Simulation summary

PBEsol+D3(BJ) predicts that SbN9 (space group R-3, rhombohedral) has a calculated band gap of 2.8 eV. DFT (PBEsol) gives CdSc2HfO6 (space group P-6m2) a calculated band gap of 0.0 eV.